Calculated properties

| compound | space group | functional | result |
|---|---|---|---|
| GdVSb17As5S36 | P1, triclinic | r2SCAN+rVV10 | density 4.41 g/cm³; energy above competing phases 30 meV/atom; cohesive energy 3.43 eV/atom |
| InNbO3 | P4mm | r2SCAN+rVV10 | density 5.83 g/cm³; cohesive energy 5.82 eV/atom; states at Fermi level 0.027 per eV per atom |